We ran DFT-PBEsol on a neutral Zn monovacancy (V<sub>Zn</sub>) in Sr<sub>2</sub>Au<sub>6</sub>Zn<sub>3</sub> (space group R-3c, No. 167) (44-atom supercell, elemental reference states) and found that its formation energy E<sub>f</sub> is 1.05 eV.